Within revPBE, the (11-20) surface of Cd3S2Se (P3m1) (4.3 Å film) is found to have an ionization energy of 5.8 eV. Within rVV10, a two-dimensional (2D) nanosheet of Hf1 S2 Se2 Ti1 (P2/m, No. 10) (3 ML) is found to have an ionization energy of 5.7 eV. Within HSE06, tellurium-I (0001) (film thickness 6.0 Å) is found to have an ionization energy of 5.9 eV. Measurements on Te (P3121) find an ionisation energy of 4.9 eV (photoemission threshold). Within HSE06, the (110) surface of KRbAu2 (Fm-3m) (14.5 Å film) is found to have an ionization energy of 3.4 eV.